Relaxed structures from a DFT study of the reaction AlH3(N(CH3)3)* → AlH3* + N(CH3)3* on Al-terminated Al3Ta(110) precovered with 7.2 Br per nm²

They can include metastable forms and reference structures, such as a clean host or a free molecule. Learned potentials proposed many of the starting structures, and made any amorphous part.

A slab (Al66Br10Ta18), relaxed in rev-vdW-DF2 with the first 48 atoms held:
94
Lattice="10.8783 0 0 -2.7196 12.8247 0 0 0 27.5" pbc="T T F"
Al 1.36 2.138 6
Al 4.079 2.138 6
Al 6.799 2.138 6
Al 9.518 2.138 6
Al -1.36 6.412 6
Al 1.36 6.412 6
Al 4.079 6.412 6
Al 6.799 6.412 6
Al -1.36 10.687 6
Al 1.36 10.687 6
Al 4.079 10.687 6
Al 6.799 10.687 6
Al 0 0 7.36
Ta 2.72 0 7.36
Al 5.439 0 7.36
Ta 8.159 0 7.36
Ta 0 4.275 7.36
Al 2.72 4.275 7.36
Ta 5.439 4.275 7.36
Al 8.159 4.275 7.36
Al 0 8.55 7.36
Ta 2.72 8.55 7.36
Al 5.439 8.55 7.36
Ta 8.159 8.55 7.36
Al 1.36 2.138 8.72
Al 4.079 2.138 8.72
Al 6.799 2.138 8.72
Al 9.518 2.138 8.72
Al -1.36 6.412 8.72
Al 1.36 6.412 8.72
Al 4.079 6.412 8.72
Al 6.799 6.412 8.72
Al -1.36 10.687 8.72
Al 1.36 10.687 8.72
Al 4.079 10.687 8.72
Al 6.799 10.687 8.72
Ta 0 0 10.079
Al 2.72 0 10.079
Ta 5.439 0 10.079
Al 8.159 0 10.079
Al 0 4.275 10.079
Ta 2.72 4.275 10.079
Al 5.439 4.275 10.079
Ta 8.159 4.275 10.079
Ta 0 8.55 10.079
Al 2.72 8.55 10.079
Ta 5.439 8.55 10.079
Al 8.159 8.55 10.079
Al 1.351 2.146 11.45
Al 9.524 2.148 11.442
Al 4.073 2.15 11.421
Al 6.805 2.154 11.442
Al -1.352 6.43 11.421
Al 1.365 6.389 11.433
Al 4.073 6.396 11.4
Al -1.35 10.701 11.404
Al 6.79 10.699 11.407
Al 6.792 6.439 11.454
Al 4.082 10.644 11.59
Al 1.362 10.654 11.576
Ta 5.435 4.296 12.708
Ta 2.716 8.424 12.7
Ta 8.164 8.598 12.725
Ta 2.724 0.04 12.755
Ta 8.155 0.034 12.76
Ta -0.005 4.275 12.757
Al 5.444 0.019 12.888
Al 2.702 4.292 12.942
Al 0.007 8.556 12.938
Al -0.001 0.039 12.958
Al 8.161 4.304 13.022
Al 5.444 8.537 12.965
Al 4.112 2.212 14.115
Al 4.126 6.378 14.11
Al 9.469 6.443 14.116
Al -1.35 10.703 14.074
Al 6.793 10.699 14.076
Al 6.784 2.227 14.17
Al 9.479 2.151 14.211
Al 6.802 6.409 14.244
Al 1.387 2.142 14.258
Al 1.33 6.417 14.261
Br 2.711 9.832 15.017
Al 1.014 11.911 15.029
Al 4.425 11.894 15.027
Br -0.086 1.468 16.221
Br 2.963 6.175 16.248
Br 3.193 2.613 16.318
Br -0.465 6.807 16.296
Br 7.529 2.838 16.369
Br 6.016 10.717 16.512
Br -0.594 10.768 16.524
Br 6.599 6.768 16.553
Br 2.733 12.671 16.735
